## NiEuSrO2Br2 (space group I4mm)
r2SCAN+U results
bulk modulus B_0: 39 GPa

## VCr2ScO6 (space group R3)
r2SCAN+U results
bulk modulus B_0: 217 GPa

## Rh5Hf (space group Cmmm)
DFT-r2SCAN results
bulk modulus B_0: 249 GPa

## PdCuCl4 (space group P-1)
r2SCAN+rVV10 results
bulk modulus B_0: 20 GPa

## Y4Ni3Cu (space group Pmm2)
DFT-r2SCAN results
bulk modulus B_0: 78 GPa

## ordered Mg0.8Zn0.2In (space group P-1)
DFT-r2SCAN results
bulk modulus B_0: 49 GPa

## Ga2CuRh2MnTi2 (space group P-4m2)
DFT-r2SCAN results
bulk modulus B_0: 196 GPa

## AlMnCrV (space group F-43m)
DFT-r2SCAN results
bulk modulus B_0: 132 GPa